Calculated properties

Formula, System, Method, Remark, Gibbs free energy of TS3 (Si-O bond formation) relative to the separated reactants at 25 °C [kJ mol⁻¹], Gibbs free energy change from the separated reactants to the fourth intermediate (an adduct) at 25 °C [kJ mol⁻¹], Gibbs free energy at 25 °C of adduct intermediate Int5 referenced to the infinitely separated reactants [kJ mol⁻¹], Gibbs free energy of the fifth transition state (2 H transfers) relative to the separated reactants at 25 °C [kJ mol⁻¹], "G_rel of intermediate 6 (adduct, 25 °C, zero at isolated reactants) [kJ mol⁻¹]", Gibbs free energy of TS6 (Si-N bond cleavage) relative to the separated reactants at 25 °C [kJ mol⁻¹]
Si–N bond cleavage by HF together with H3O⁺ in the silicon nitride cluster model Si(NHSiH3)2F-NHSiH3 in aqueous solution, "3 further explicit waters, etchant at 1 mol/L, its parts already together, associative path", ωB97M-V/C-PCM//B3LYP-D4, this method missed its lab check, -29.0, -62.0, -35.2, -25.1, -88.7, -51.3